Al<sub>3</sub>RhSc<sub>2</sub>YSi<sub>2</sub> [Amm2, #38] | DFT-r2SCAN | imaginary part of the interband dielectric function at 3 eV: 16 | imaginary part of the interband dielectric function at 5 eV: 8.6
RhNiVNb [Pmmm, #47] | DFT-r2SCAN | imaginary part of the interband dielectric function at 3 eV: 21 | imaginary part of the interband dielectric function at 5 eV: 11
AlGa<sub>4</sub>Ir<sub>5</sub> [P4/mmm, #123] | DFT-r2SCAN | imaginary part of the interband dielectric function at 3 eV: 13 | imaginary part of the interband dielectric function at 5 eV: 7.4
Al<sub>4</sub>Ga<sub>3</sub>Sr [P4/mmm, #123] | DFT-r2SCAN | imaginary part of the interband dielectric function at 3 eV: 22 | imaginary part of the interband dielectric function at 5 eV: 4.3
In<sub>2</sub>PtBa<sub>6</sub>O [Fm-3m, #225] | DFT-r2SCAN | imaginary part of the interband dielectric function at 0.5 eV: 44 | imaginary part of the interband dielectric function at 0.75 eV: 24 | imaginary part of the interband dielectric function at 1 eV: 17 | imaginary part of the interband dielectric function at 1.25 eV: 11 | imaginary part of the interband dielectric function at 1.5 eV: 9.2 | imaginary part of the interband dielectric function at 2 eV: 6.8
Bi<sub>9</sub>I<sub>2</sub> [P2<sub>1</sub>/m, #11] | r2SCAN+rVV10 | imaginary part of the interband dielectric function at 0.5 eV: 29 | imaginary part of the interband dielectric function at 0.75 eV: 13 | imaginary part of the interband dielectric function at 1 eV: 17 | imaginary part of the interband dielectric function at 1.25 eV: 13 | imaginary part of the interband dielectric function at 1.5 eV: 14 | imaginary part of the interband dielectric function at 2 eV: 27
Ta2RhGa3 [P63/mmc] | DFT-r2SCAN | imaginary part of the interband dielectric function at 3 eV: 17 | imaginary part of the interband dielectric function at 5 eV: 13
AlGaPt<sub>2</sub>Y [I-4m2, #119] | DFT-r2SCAN | imaginary part of the interband dielectric function at 0.5 eV: 63 | imaginary part of the interband dielectric function at 0.75 eV: 52 | imaginary part of the interband dielectric function at 1 eV: 28 | imaginary part of the interband dielectric function at 1.25 eV: 27 | imaginary part of the interband dielectric function at 1.5 eV: 18 | imaginary part of the interband dielectric function at 2 eV: 8.9